Q: What does r2SCAN+rVV10 give for a (010)-oriented Cs2UF7 surface [P2_1/c, No. 14] (remark: perhaps lowered by a distortion)?
A: The surface energy per unit area is 0.19 J/m².

Q: What does r2SCAN+rVV10 give for Hg5TeSe4 [R3m, No. 160]?
A: The magnetic moment is 0.00 μ_B/atom.

Q: What does BEEF-vdW, on RPBE's structures give for a (0001)-oriented Mo2Ga2C surface [P6_3/mmc, No. 194]?
A: The H adsorption energy (BEEF-vdW) is -0.39 eV.

Q: What does r2SCAN+rVV10 give for TbVO3 [Pnma, No. 62]?
A: The shear modulus of elasticity is 84 GPa and the E is 222 GPa.

Q: What does DFT-r2SCAN give for the (110) surface of Fe2TiGa [Fm-3m]?
A: The workfunction is 4.35 eV.

Task: estimate the HSE06+D3 result for Ga2BiP [I-42d, No. 122].
Answer: magnetic moment 0.00 μ_B/atom

Q: What does DFT-r2SCAN give for CsLu2Cu3Se5 [Cmcm, No. 63]?
A: The optical dielectric constant calculated with r2SCAN is 7.78.

Task: estimate the r2SCAN+rVV10 result for Fe2S3 [Cc, No. 9].
Answer: largest site-resolved magnetic moment 3.34 Bohr magnetons, magnetization 0.00 T and E(lowest non-FM order) − E(FM) -557.6 meV per magnetic atom

Q: What does DFT-r2SCAN give for LiNb5O8 [P2_1/c, No. 14]?
A: The incompressibility is 114 GPa.

Q: What does r2SCAN, from the Fermi surface give for TaRh6In5 [Cmmm, No. 65]?
A: The average plasma frequency is 3.85 eV.

Q: What does DFT-r2SCAN give for PbB2Se4 [I422, No. 97]?
A: The optical dielectric constant calculated with r2SCAN is 8.53.

Q: What does DFT-r2SCAN give for RhPt3 [I4/mmm]?
A: The enthalpy of formation is -0.02 eV/atom.

Task: estimate the DFT-r2SCAN result for natisite-type Li2VSiO5.
Answer: degree of elongation of the equilibrium particle shape 1, degree of flatness of the equilibrium particle shape 1.85, average surface energy of the equilibrium crystal shape 0.99 J/m², formation energy E_f of 5 nm NPs -2.638 eV/atom and sphericity (Wulff construction) 0.83

Task: estimate the DFT-r2SCAN result for La2Ga2Ge [Cmcm].
Answer: average formation energy E_f for a vacancy set 1.62 eV

Task: estimate the RPBE result for the (114) surface of La3Ag4Si4 [Immm] (remark: on (114), with the saddle 0.18 eV below the gas).
Answer: dissociative adsorption barrier of gas-phase H2O (RPBE) 0.00 eV

Q: What does r2SCAN+rVV10 give for Cs2MnS2 [Ibam, No. 72]?
A: The enthalpy of formation is -1.37 eV/atom.